Calculated properties

Q: What does scalar-relativistic PBE0 give for a neutral Se atom interacting with a neutral Os atom in vacuum (lowest-energy state found, with respect to the isolated atoms) (remark: not checked against measurements)?
A: The interatomic potential energy U(r) at r = 0.8 Å is 526.6 eV, the interatomic potential energy U(r) at r = 0.9 Å is 323.4 eV and the interatomic potential energy U(r) at r = 1 Å is 201.9 eV.

Task: estimate the scalar-relativistic MP2 result for a neutral S atom interacting with a neutral Lu atom in vacuum (lowest-energy state found, with respect to the isolated atoms) (remark: not checked against measurements; less sure, as one determinant describes the pair poorly).
Answer: interatomic potential energy U(r) at r = 1.1 Å 75.43 eV and interatomic potential energy U(r) at r = 1.2 Å 48.47 eV

Task: estimate the scalar-relativistic LDA result for a neutral H atom interacting with a neutral Ag atom in vacuum (lowest-energy state found, with respect to the isolated atoms) (remark: not checked against measurements).
Answer: interatomic potential energy U(r) at r = 0.05 Å 8839.0 eV, interatomic potential energy U(r) at r = 0.07 Å 5520.6 eV, interatomic potential energy U(r) at r = 0.1 Å 3212.5 eV, interatomic potential energy U(r) at r = 0.125 Å 2218.7 eV, interatomic potential energy U(r) at r = 0.15 Å 1609.7 eV and interatomic potential energy U(r) at r = 0.2 Å 947.1 eV

Q: What does scalar-relativistic ωB97M-V give for a neutral Ti atom interacting with a neutral Kr atom in vacuum (lowest-energy state found, with respect to the isolated atoms) (remark: not checked against measurements)?
A: The interatomic potential energy U(r) at r = 0.25 Å is 8475.6 eV, the interatomic potential energy U(r) at r = 0.3 Å is 5551.7 eV, the interatomic potential energy U(r) at r = 0.35 Å is 3859.7 eV, the interatomic potential energy U(r) at r = 0.4 Å is 2669.0 eV, the interatomic potential energy U(r) at r = 0.45 Å is 1875.6 eV and the interatomic potential energy U(r) at r = 0.5 Å is 1361.4 eV.

Task: estimate the scalar-relativistic PBE0 result for a neutral Mg atom interacting with a neutral Br atom in vacuum (lowest-energy state found, with respect to the isolated atoms) (remark: not checked against measurements).
Answer: interatomic potential energy U(r) at r = 0.5 Å 867.3 eV, interatomic potential energy U(r) at r = 0.7 Å 295.7 eV, interatomic potential energy U(r) at r = 0.8 Å 178.9 eV, interatomic potential energy U(r) at r = 0.9 Å 113.9 eV, interatomic potential energy U(r) at r = 1 Å 75.85 eV and interatomic potential energy U(r) at r = 1.1 Å 52.01 eV

Task: estimate the scalar-relativistic ωB97M-V result for a neutral Mg atom interacting with a neutral Ir atom in vacuum (lowest-energy state found, with respect to the isolated atoms) (remark: not checked against measurements; lacks spin-orbit coupling, which matters here).
Answer: interatomic potential energy U(r) at r = 1.5 Å 11.78 eV, interatomic potential energy U(r) at r = 1.6 Å 7.399 eV, interatomic potential energy U(r) at r = 1.8 Å 2.115 eV, interatomic potential energy U(r) at r = 2 Å -0.099 eV and interatomic potential energy U(r) at r = 2.2 Å -0.841 eV

Q: What does scalar-relativistic LDA give for a neutral Sr atom interacting with a neutral Cs atom in vacuum (lowest-energy state found, with respect to the isolated atoms) (remark: not checked against measurements)?
A: The interatomic potential energy U(r) at r = 1.4 Å is 68.62 eV, the interatomic potential energy U(r) at r = 1.5 Å is 49.67 eV, the interatomic potential energy U(r) at r = 1.6 Å is 35.87 eV, the interatomic potential energy U(r) at r = 1.8 Å is 19.17 eV, the interatomic potential energy U(r) at r = 2 Å is 10.41 eV and the interatomic potential energy U(r) at r = 2.2 Å is 5.804 eV.

Task: estimate the scalar-relativistic CCSD(T) result for an isolated pair of neutral Ga and Tc atoms (lowest electronic state found, relative to the separate atoms) (remark: not checked against measurements).
Answer: interatomic potential energy U(r) at r = 0.7 Å 604.7 eV, interatomic potential energy U(r) at r = 0.8 Å 359.8 eV, interatomic potential energy U(r) at r = 0.9 Å 224.1 eV, interatomic potential energy U(r) at r = 1 Å 142.5 eV, interatomic potential energy U(r) at r = 1.1 Å 91.22 eV and interatomic potential energy U(r) at r = 1.2 Å 58.77 eV

Q: What does scalar-relativistic Hartree-Fock give for an isolated pair of neutral Br and Te atoms (lowest electronic state found, relative to the separate atoms) (remark: not checked against measurements)?
A: The interatomic potential energy U(r) at r = 0.3 Å is 10728.8 eV, the interatomic potential energy U(r) at r = 0.35 Å is 7321.0 eV, the interatomic potential energy U(r) at r = 0.4 Å is 5125.4 eV, the interatomic potential energy U(r) at r = 0.45 Å is 3617.3 eV, the interatomic potential energy U(r) at r = 0.5 Å is 2639.4 eV and the interatomic potential energy U(r) at r = 0.6 Å is 1514.8 eV.

Task: estimate the scalar-relativistic ωB97M-V result for a neutral H atom interacting with a neutral Rh atom in vacuum (lowest-energy state found, with respect to the isolated atoms) (remark: not checked against measurements).
Answer: interatomic potential energy U(r) at r = 0.6 Å 56.57 eV, interatomic potential energy U(r) at r = 0.7 Å 30.67 eV, interatomic potential energy U(r) at r = 0.8 Å 16.41 eV, interatomic potential energy U(r) at r = 0.9 Å 8.193 eV, interatomic potential energy U(r) at r = 1 Å 3.312 eV and interatomic potential energy U(r) at r = 1.1 Å 0.381 eV

Q: What does scalar-relativistic r²SCAN give for an isolated pair of neutral Na and Cr atoms (lowest electronic state found, relative to the separate atoms) (remark: not checked against measurements)?
A: The interatomic potential energy U(r) at r = 0.15 Å is 9247.5 eV, the interatomic potential energy U(r) at r = 0.2 Å is 5272.1 eV, the interatomic potential energy U(r) at r = 0.25 Å is 3301.1 eV, the interatomic potential energy U(r) at r = 0.3 Å is 2231.8 eV, the interatomic potential energy U(r) at r = 0.35 Å is 1570.8 eV and the interatomic potential energy U(r) at r = 0.4 Å is 1091.2 eV.

Q: What does scalar-relativistic Hartree-Fock give for a neutral S atom interacting with a neutral Tl atom in vacuum (lowest-energy state found, with respect to the isolated atoms) (remark: not checked against measurements)?
A: The interatomic potential energy U(r) at r = 0.7 Å is 635.0 eV, the interatomic potential energy U(r) at r = 0.8 Å is 385.1 eV and the interatomic potential energy U(r) at r = 0.9 Å is 237.3 eV.